When MoSi2C3 [P3m1] is calculated with DFT (PBE), the lattice constant a is 3.106 Å and the c lattice constant is 16.23 Å.